tetragonal WSi2 [I4/mmm], (110) surface, 13.6 Å film by DFT-PBE => electronic density of states near the Fermi level (within about 0.2 eV) 0.444 states/eV per atom
C49-titanium disilicide, (001) surface, 7.2 Å thick layer by DFT-PBEsol => electronic density of states near the Fermi level (within about 0.2 eV) 0.464 states/eV per atom
anti-NiAs-type niobium(III) nitride, (10-10) surface, 10.3 Å thick layer by DFT-PBEsol => electronic density of states near the Fermi level (within about 0.2 eV) 0.511 states/eV per atom
Ti2NbN3 [I4/mmm], (001) surface, 19.4 Å film by optB86b-vdW => electronic density of states near the Fermi level (within about 0.2 eV) 0.457 states/eV per atom
trigonal NiCu2Al3 [P-3m1, trigonal] by DFT-PBE => electronic density of states near the Fermi level (within about 0.2 eV) 0.205 states/eV per atom
monoclinic PtPdSi [C2/m, monoclinic] by DFT-PBEsol => electronic density of states near the Fermi level (within about 0.2 eV) 0.312 states/eV per atom
FeCoSi4 [C2/m], (100) surface, 12.3 Å film by DFT-PBE (remark: doubtful) => electronic density of states near the Fermi level (within about 0.2 eV) 0.613 states/eV per atom
HfSnS2Te2 [Pm], sheet, 2 layers by DFT-PBEsol => electronic density of states near the Fermi level (within about 0.2 eV) 0.246 states/eV per atom
FeB-type hafnium monosilicide by DFT (LDA) => electronic density of states near the Fermi level (within about 0.2 eV) 0.221 states/eV per atom
hexagonal ScAuGe [P63mc, hexagonal] by WC (remark: doubtful) => electronic density of states near the Fermi level (within about 0.2 eV) 0.174 states/eV per atom
rhombohedral CoNiSi4 [R-3m, rhombohedral], (11-20) surface, 3.8 Å thick layer by rev-vdW-DF2 => electronic density of states near the Fermi level (within about 0.2 eV) 0.503 states/eV per atom
orthorhombic PtCu4 [Immm, orthorhombic], (001) surface, 19.7 Å thick layer by DFT-PBE => electronic density of states near the Fermi level (within about 0.2 eV) 0.394 states/eV per atom